First-principles data

Crystal, Symmetry, System, Method, Remark, Result, expt.
V3Mo5, P4/mmm, -, HSE06, without LO-TO splitting, ω_max(Γ) 323 cm⁻¹, -
Rh3Ag2Sb, P-3m1, +1.2% biaxial strain parallel to (0001), optB86b-vdW, -, D(E) averaged from about 0.2 eV below to about 0.2 eV above EF 0.926 states/eV per atom, -
Cs2AlGaF8, I4/mmm, -, PBEsol, -, E_form -3.07 eV per atom, -
ZrNi4Sn, F-43m, -, PBEsol, -, D(E) averaged from about 0.2 eV below to about 0.2 eV above EF 0.955 states/eV per atom, -
InGa3AsSb3, R3m, -, MVS, doubtful: so small a gap may close between the k-points, calculated band gap Eg 0.09 eV, -
Cd2Be2S3Se, R3m, uniaxially strained by -1.5% along [1-100], sX-LDA, -, calculated band gap Eg 2.14 eV, -
HfTaMo2, P4/mmm, -, TPSS, -, E_form -0.08 eV per atom, -
TaSi2C3, Imm2, -, r²SCAN, -, D(E) averaged from about 0.2 eV below to about 0.2 eV above EF 0.325 states/eV per atom, -
Mg2BiPO6, Cmcm, -, mTASK, -, calculated band gap Eg 5.45 eV, -
Mg2HgZn2O5, R3m, -, LDA, -, E_form -1.93 eV per atom, -
LaHgHfSb3, P21/m, -, r²SCAN, -, E_form -0.68 eV per atom, -
zinc tin arsenide (ZnSnAs2), R3m, -, r²SCAN, without LO-TO splitting, ω_max(Γ) 243 cm⁻¹, -
BaBePH, P3m1, -, r2SCAN0, -, calculated band gap Eg 2.97 eV, -
La3SnO, Pm-3m, -, SevenNet-0 (machine-learned potential), -, E_form -1.59 eV per atom, -
BaBiSbO6, P312, constrained to the BaBiAsO6 lattice, r²SCAN, -, mean NN distance 2.059 Å; mean distance between the antimony site and the 6 closest atoms 1.975 Å, -
beta-Ga2Se3, Cc, +4.5% biaxial strain in the (010) plane, PBEsol, without LO-TO splitting, ω_max(Γ) 269 cm⁻¹, -
K2GaO2F, P-3m1, -, HSE06, doubtful, directionally averaged hole effective mass (harmonic mean) 1.896 m0, -
SrCaNI, P-3m1, -0.5% biaxial strain parallel to (0001), HSE06, -, calculated band gap Eg 3.08 eV, -
MgCd3Hg2Te6, P3m1, uniaxially strained by +2.4% along [1-100], MACE-MPA-0 (machine-learned potential), without LO-TO splitting, ω_max(Γ) 235 cm⁻¹, -
Ti4CN3, Pmmm, -, PET-OMAD-S (machine-learned potential), -, G_VRH 181.6 GPa; VRH Young's modulus 447.5 GPa; Voigt-Reuss-Hill Poisson ratio ν_VRH 0.232; longitudinal wave speed cL in a polycrystal 9.806 km s⁻¹; vt (polycrystal) 5.793 km s⁻¹; Debye temperature from elastic wave velocities 904.8 K, -
A15 Ti3Pd, -, -, r²SCAN, -, mass density 6.482 g/cm³; mean NN distance 2.595 Å; lattice parameter a 5.041 Å; Pd–neighbour distance averaged over the 12 closest atoms 2.818 Å, a = 5.055 Å (A15)
Ba3SrHf2S8, C2, -, r²SCAN, -, static k value 9.7, -
La2Ge2S, R-3m, -, PBEsol, -, E_form -1.32 eV per atom, -
HfZrNb2Ge2, I4mm, -, PBEsol, -, D(E) averaged from about 0.2 eV below to about 0.2 eV above EF 0.466 states/eV per atom; G_VRH 65.40 GPa; VRH Young's modulus 172.6 GPa; elastic stiffness constant C11 203.9 GPa; elastic stiffness constant C12 174.4 GPa; elastic stiffness constant C13 90.22 GPa, -